Calculated properties

| formula | space group | functional | atomic volume [A^3/atom] |
|---|---|---|---|
| CsHgBi | P-6m2 | r2SCAN+rVV10 | 41.9 |